Crystal	Symmetry	Theory	Mean electron effective mass [electron masses]
ScTm2Tl3Te6	C2/m	r2SCAN+rVV10	0.71
PrSrCsBr6	P-31c	r2SCAN+rVV10	11.00
Cd2Ba5As4O2	C2/m	r2SCAN+rVV10	0.39
RuCrLaO6	P-1	r2SCAN+U	36.00
MnTlICl2	P2_1/m	r2SCAN+U+rVV10	1.00
AlCdRbF6	Imma	r2SCAN	0.64
PuFeTlO6	P-31c	r2SCAN	5.80
Mg3Si2O9H4	P6_3cm	r2SCAN+rVV10	0.52
Bi2Se3O10	C2/c	r2SCAN	1.30
PtNaAtO6	P312	r2SCAN	1.40
Li3GeF7	Cm	r2SCAN	0.88
TlIO4	I4_1/a	r2SCAN	0.86
MgPbNa2F6	R3	r2SCAN	0.96
TiS3	P2_1/m	r2SCAN+rVV10	0.90
TiThBa2S6	C2/m	r2SCAN+rVV10	0.84
ordered AuAlSe0.5S1.5	C2	r2SCAN	0.40